With rev-vdW-DF2, we obtain for a CH3O adlayer on the Al-terminated γ-TiAl(110) surface (A = 1.37 nm²) (remark: at best metastable in rev-vdW-DF2; may be far too high, as forms that rebuild the surface were set aside) a work function (17.5 per nm²) of 3.38 eV and a mean Bader charge per adsorbate (17.5 per nm²) of -0.91 e.

Calculations on Br-covered Pt(111) at a coverage of 11.2 Br atoms/nm², starting from the clean surface (cell area 0.80 nm²) with RPBE//r2SCAN+rVV10 (remark: a rebuilt layer, which a real surface needn't reach; r2SCAN+rVV10 missed its lab check on level shifts; r2SCAN+rVV10's magnetism here may be an artefact) yield a work function of 6.22 eV and a change in work function from the unmodified surface of 0.72 eV.

Calculations on one Cu atom on free-standing graphene with a trivacancy (where it lands, in a periodic sheet of 69 atoms) with r2SCAN+rVV10 yield a work function (on the atom's side) of 4.47 eV.

With r2SCAN meta-GGA, we obtain for an unsupported 1.02-nm-thick nanosheet with (100) faces, made of ruthenium monosilicide (Pm-3m) (7-layer slab, Si-terminated on both sides) (remark: this method missed its lab check on elements' work functions; magnetic here, unlike the bulk, perhaps spuriously) a work function of 5.14 eV.